DFT results

* CsRbBr2 (space group P4/mmm): DFT-LDA ΔH_mix relative to RbBr (Fm-3m) and CsBr (Fm-3m) 12.47 meV atom⁻¹